First-principles data

When PtIn2 [Fm-3m] (+4.5% shear strain between [110] and [001]) is calculated with HSE, the lowest optical phonon at the zone centre (negative if imaginary) is 128.8 cm⁻¹.

When SnCuSr [P6$_3$/mmc, no. 194] is calculated with GGA-PBEsol, the elastic constant C33 is 43.60 GPa, the elastic constant C44 is 25.32 GPa, the Poisson's ratio (Hill average) is 0.318, the longitudinal speed of sound in a polycrystal is 3.590 km/s, the transverse speed of sound in a polycrystal is 1.854 km/s and the elastic Debye temperature is 207.8 K.

We ran r²SCAN on VMoAl$_2$N$_4$ [P3m1, no. 156] and found that its density is 5.919 g/cm³, its mean distance to the nearest neighbour is 2.042 Å, its lattice constant a is 2.828 Å, its lattice constant c is 10.40 Å and its mean distance from the Al site to its 6 nearest neighbours is 2.046 Å.

We ran DFT-LDA on ZnLiCsTe$_2$ [I$\bar{4}$m2, no. 119] and found that its calculated band gap is 1.33 eV.

We ran GGA-PBEsol on Hf$_2$GeN$_4$ [P$\bar{3}$m1, no. 164] and found that its hole mass (harmonic mean over directions) is 0.864 m_e.

In experiments on PdSi (MnP type, Pnma), the density is 7.693 g/cm³ (X-ray density). When PdSi [Pm$\bar{3}$m, no. 221] is calculated with r²SCAN, the density is 7.999 g/cm³, the mean distance to the nearest neighbour is 2.627 Å, the lattice constant a is 3.034 Å and the mean distance from the Pd site to its 8 nearest neighbours is 2.627 Å.

When PdV$_5$ [Cmmm, no. 65] (under an applied pressure of 3 GPa) is calculated with rev-vdW-DF2, the density of states within about 0.2 eV of the Fermi level is 0.909 states/eV per atom.

We ran r²SCAN on ZnVBaF$_6$ [P312, no. 149] and found that its lowest optical phonon at the zone centre (negative if imaginary) is 68.43 cm⁻¹.